Calculated properties

near-interface Si vacancy in Si4O5N2/Si(001), 3.4 Å into the Si from interface 1 | TASK (remark: one site in one model; a nearby site is lower; a lower state of another sort isn't counted; the same calculation in HSE06 missed its lab check) | trap energy E_T − E_V for the -1/-2 transition, referenced to the Si valence band: 0.99 eV